| crystal | system | method | Al-C bond length in the transition state (breaking bond) [angstrom] | modulus of the imaginary harmonic frequency of the transition structure on a rigid slab [1/cm] | q_Bader(ads) at the TS [e] | ZPE correction to the forward barrier [eV] |
|---|---|---|---|---|---|---|
| the reaction Al(CH3CH(CH2)CH3)3* → Al(CH3CH(CH2)CH3)2* + CH3CH(CH2)CH3* on Al-terminated RuAl(100) precovered with 3.7 Cl per nm² | 1.61 nm² cell | rev-vdW-DF2 | 3.79 | 63 | -0.52 | -0.02 |